Simulation summary

DFT-LDA gives trigonal Ge2VSbTe5 (space group No. 156) (under biaxial strain of -0.75% in the (0001) plane) a magnetic moment of 0.2 μB/atom.

DFT (PBE) gives orthorhombic Mn3IrGe (space group No. 19) a magnetic moment of 0.0 μB/atom.

DFT (PBEsol) predicts that tetragonal Ba2VCrO6 (space group No. 123) has a magnetic moment of 0.2 μB/atom.

DFT (PBEsol) predicts that orthorhombic Co5Cu3 (space group No. 42) (under biaxial strain of -1.5% in the (010) plane, other dimensions fixed) has a magnetic moment of 1.0 μB/atom.

PBE+U gives tetragonal LaCoF6 (space group No. 132) a magnetic moment of 0.5 μB/atom.

Measurements on LaCo2P2 (I4/mmm) find a saturation moment per atom of 0.16 μB. AM05 predicts that ThCr2Si2-type LaCo2P2 (space group No. 139) ((100)-layered antiferromagnetic order) has a magnetic moment of 0.0 μB/atom.

optB88-vdW gives orthorhombic Cs2MnFeS4 (space group No. 44) (under biaxial strain of -1% in the (001) plane) (remark: not the ground state) a magnetic moment of 0.5 μB/atom.

Experiment gives unstrained BiCrO3 (C2/c) a saturation moment per atom of 0.01 μB (in a saturating field, approximate weak net moment of antiferromagnet, below 120 K). DFT (PBEsol) gives rhombohedral BiCrO3 (space group No. 155) (-3% strain along the [0001] axis, no transverse cell relaxation) a magnetic moment of 0.6 μB/atom.